First-principles data

## tetragonal CoGa₃(100) grown on cubic ZnTe(110), lattice match 2
r2SCAN+rVV10 results
remark: this method failed a lab check: work of separation
work of separation: 1.07 J m-2

## cubic HfC(100) grown on cubic Nb₃Au(100)
r2SCAN+rVV10 results
work of separation: 2.98 J m-2
shortest film–substrate distance: 2.06 angstrom
Φ(HfC) − Φ(Nb₃Au): 0.127 eV

## cubic KCl(100)/tetragonal PbTiO₃(100) heterojunction
r2SCAN+rVV10 with HSE06 band edges results
band offset VBM(KCl) − VBM(PbTiO₃): -1.53 eV
band offset CBM(KCl) − CBM(PbTiO₃): 2.21 eV

## orthorhombic P₂O₅(100)/tetragonal CuAlTe₂(110) heterojunction
r2SCAN+rVV10 with HSE06 band edges results
band offset VBM(P₂O₅) − VBM(CuAlTe₂): -6.48 eV
band offset CBM(P₂O₅) − CBM(CuAlTe₂): -0.987 eV